Simulation summary

Calculations on ZnSnS3 in Cmc21 with r2SCAN+rVV10 yield a density of 4.30 g/cm³, an energy above competing phases of 103 meV/atom and a cohesive energy of 3.48 eV/atom.

With DFT (r2SCAN), we obtain for cubic BaTiO3 in Pm-3m a formation energy of -3.40 eV per atom. Measurements on BaTiO3 (P4mm) find a formation enthalpy of -1659.8 kJ/mol (298 K).